fluorinated m-HfO2(-111) at a coverage of 18.3 F atoms nm⁻², surface Hf atom (bonded to 4 F and 4 O; 2.3 Å below the adsorbate-free surface's top heavy atom; one of 4 alike) beside intact adsorbed NMe3, adsorbate coverage of 0.76 per nm² / PBEsol ΔSCF on r2SCAN+rVV10 geometries (remark: its lab check passed, but had no case like this; the surface is metastable, as it has a lower form; its calibration, in a metal, may not carry over; a bond of the surface opens; less sure for a transition metal in a compound) / Hf 4f7/2 core-level binding energy (CLBE, from the surface's pre-adsorption vacuum level, aligned to one measured peak): 24.24 eV